DFT results

According to RPBE, the (111) cubic Pt₇Ni surface (Fm3̄m, #225) (remark: on the NiPt3 side of (111), O next to Ni and Pt, H to Pt) has a RPBE dissociative adsorption energy of H₂O (adjacent fragments) of 0.45 eV.